Calculated properties

## amorphous phase of In-Ga-Zn-O with 1:3:6 cation stoichiometry, Ga atom (bonded to 4 O; 3.49 Å from the defect) at an O vacancy holding one H (charge +1; as H on metal; the missing O was bonded to 2 Ga and 2 Zn; nearest metals Ga at 1.8 Å, Ga at 2.3 Å, Zn at 2.3 Å, Zn at 2.5 Å and Zn at 3.2 Å)
r²SCAN results
remark: such values missed their lab check; a learned potential made the glass
⁷¹Ga quadrupole coupling constant (C_Q): -16.4 MHz
asymmetry parameter of the nuclear quadrupole interaction: 0.54

## amorphous phase of In-Ga-Zn-O with 2:1:2 cation stoichiometry, Ga atom (with a share of the trapped electrons; neighbours O at 1.86, 1.87 and 1.96 Å; nearest metal Zn at 2.47 Å; 4.33 Å from the defect) at an O vacancy holding one H (charge -1; as H on metal; the missing O was bonded to 2 In and 2 Zn; nearest metals Zn at 2.0 Å, In at 2.1 Å, In at 2.3 Å, Zn at 2.4 Å and Ga at 2.7 Å)
HSE06 on r2SCAN geometries results
remark: such values missed their lab check; a learned potential made the glass; it may ionize in a larger cell; metals trap two of the electrons, and in HSE06 such forms are almost never as stable as charge +1
⁷¹Ga quadrupole coupling constant (C_Q): -28.6 MHz
asymmetry parameter of the nuclear quadrupole interaction: 0.68

## amorphous phase of In-Ga-Zn-O with 2:2:1 cation stoichiometry, Ga atom (bonded to 4 O; 3.30 Å from the defect) at interstitial H (charge -1; as a hydroxyl; nearest metals In at 2.6 Å, In at 2.6 Å, In at 2.8 Å, Zn at 3.1 Å and In at 3.2 Å)
LAK on r2SCAN geometries results
remark: such values missed their lab check; a learned potential made the glass; metals trap two of the electrons, and in HSE06 such forms are almost never as stable as charge +1; includes a lasting rearrangement of the glass
⁷¹Ga quadrupole coupling constant (C_Q): -18.2 MHz

## a-InGaZnO4, Ga atom (bonded to 4 O; 3.20 Å from the defect) at an O vacancy holding one H (charge -1; as H on metal; the missing O was bonded to 2 In and 1 Ga; nearest metals In at 1.9 Å, In at 2.5 Å, Ga at 3.1 Å, Ga at 3.7 Å and Ga at 3.8 Å)
r²SCAN results
remark: such values missed their lab check; a learned potential made the glass; it may ionize in a larger cell; metals trap two of the electrons, and in HSE06 such forms are almost never as stable as charge +1
⁷¹Ga quadrupole coupling constant (C_Q): -12.7 MHz
asymmetry parameter of the nuclear quadrupole interaction: 0.45

## Ga-Zn-O in the amorphous phase (Ga:Zn at. ratio 5:1), Ga atom (bonded to 4 O; 3.04 Å from the defect) at an O vacancy (charge +2; the missing O was bonded to 2 Ga and 2 Zn; nearest metals Ga at 2.2 Å, Ga at 2.4 Å, Zn at 2.5 Å, Zn at 2.7 Å and Ga at 3.0 Å)
HSE06 on r2SCAN geometries results
remark: such values missed their lab check; a learned potential made the glass; includes a lasting rearrangement of the glass; the sign means little, as η is near 1
⁷¹Ga quadrupole coupling constant (C_Q): 15.3 MHz

## amorphous phase of In-Ga-Zn-O with 4:2:3 cation stoichiometry, Ga atom (bonded to 5 O; 3.74 Å from the defect) at an O vacancy holding one H (charge -1; as H on metal; the missing O was bonded to 3 In and 1 Zn; nearest metals In at 2.2 Å, In at 2.2 Å, Zn at 2.3 Å, In at 2.3 Å and Ga at 3.2 Å)
HSE06 on r2SCAN geometries results
remark: such values missed their lab check; a learned potential made the glass; it may ionize in a larger cell; metals trap two of the electrons, and in HSE06 such forms are almost never as stable as charge +1
⁷¹Ga quadrupole coupling constant (C_Q): -8.3 MHz

## a-Ga2O3, Ga atom (bonded to 4 O at 1.81 to 1.94 Å), defect-free, quenched sample 3
r²SCAN results
remark: such values missed their lab check; a learned potential made the glass
⁷¹Ga quadrupole coupling constant (C_Q): 22.3 MHz
asymmetry parameter of the nuclear quadrupole interaction: 0.86

## amorphous phase of In-Ga-Zn-O with 1:3:2 cation stoichiometry, Ga atom (bonded to 5 O at 1.84 to 1.99 Å), defect-free, quenched sample 3
HSE06 on r2SCAN geometries results
remark: such values missed their lab check; a learned potential made the glass; the sign means little, as η is near 1
⁷¹Ga quadrupole coupling constant (C_Q): -7.2 MHz

## amorphous phase of In-Ga-Zn-O with 10:1:1 cation stoichiometry, Ga atom (bonded to 5 O; 3.96 Å from the defect) at an O vacancy (charge +2; the missing O was bonded to 3 In; nearest metals In at 1.9 Å, In at 2.2 Å, In at 2.6 Å, In at 3.5 Å and In at 3.7 Å)
HSE06 on r2SCAN geometries results
remark: such values missed their lab check; a learned potential made the glass; the structure isn't a minimum in HSE06; includes a lasting rearrangement of the glass
⁷¹Ga quadrupole coupling constant (C_Q): 12.0 MHz

## amorphous phase of In-Ga-Zn-O with 5:1:3 cation stoichiometry, Ga atom (bonded to 4 O; 3.62 Å from the defect) at interstitial H (charge -1; as H on metal; nearest metals Zn at 1.7 Å, Zn at 1.8 Å, Zn at 1.9 Å, In at 3.3 Å and In at 3.3 Å)
r²SCAN results
remark: such values missed their lab check; a learned potential made the glass; usually not the lowest form at this charge
⁷¹Ga quadrupole coupling constant (C_Q): -9.7 MHz
asymmetry parameter of the nuclear quadrupole interaction: 0.38

## Ga-Zn-O in the amorphous phase (Ga:Zn at. ratio 2:1), Ga atom (bonded to 4 O; 3.63 Å from the defect) at an O vacancy holding one H (charge -1; as H on metal; the missing O was bonded to 2 Ga and 1 Zn; nearest metals Ga at 1.4 Å, Zn at 1.5 Å, Ga at 2.1 Å, Zn at 3.1 Å and Ga at 3.3 Å)
HSE06 on r2SCAN geometries results
remark: such values missed their lab check; a learned potential made the glass; metals trap two of the electrons, and in HSE06 such forms are almost never as stable as charge +1; the sign means little, as η is near 1
⁷¹Ga quadrupole coupling constant (C_Q): 19.4 MHz

## amorphous In-Ga-Zn oxide (In:Ga:Zn = 1:4:1), Ga atom (bonded to 4 O at 1.83 to 1.96 Å), defect-free, quenched sample 2
r2SCAN with semicore states results
remark: such values missed their lab check; a learned potential made the glass
⁷¹Ga quadrupole coupling constant (C_Q): 24.9 MHz